First-principles data

With unimolecular rate theory on r2SCAN-D4//PBE0-D3(BJ), we obtain for gaseous MoI4 (10 Pa diluted in 100 Pa N₂) (remark: the same calculation in ωB97M-V missed its lab check on main-group rates) a log10 of the upper-bound overall first-order rate of one-step unimolecular decomposition in s⁻¹ at 100 °C of -16.6, a log10 of the upper-bound overall first-order rate of one-step unimolecular decomposition in s⁻¹ at 200 °C of -10.2, a log10 of the upper-bound overall first-order rate of one-step unimolecular decomposition in s⁻¹ at 300 °C of -6.2, a log10 of the upper-bound overall first-order rate of one-step unimolecular decomposition in s⁻¹ at 400 °C of -3.5 and a temperature for an upper-limit total one-step unimolecular decomposition rate of 0.01 s⁻¹ of 475 °C.
Calculations on gaseous WCl5 (10 Pa diluted in 100 Pa N₂) with unimolecular rate theory on CCSD(T)//PBE0-D3(BJ) (remark: the same calculation in ωB97M-V missed its lab check on main-group rates; spin-orbit coupling is treated only roughly) yield a log10 of the upper-bound overall first-order rate of one-step unimolecular decomposition in s⁻¹ at 100 °C of -19.3, a log10 of the upper-bound overall first-order rate of one-step unimolecular decomposition in s⁻¹ at 200 °C of -11.7, a log10 of the upper-bound overall first-order rate of one-step unimolecular decomposition in s⁻¹ at 300 °C of -6.9, a log10 of the upper-bound overall first-order rate of one-step unimolecular decomposition in s⁻¹ at 400 °C of -3.6 and a temperature for an upper-limit total one-step unimolecular decomposition rate of 0.01 s⁻¹ of 470 °C.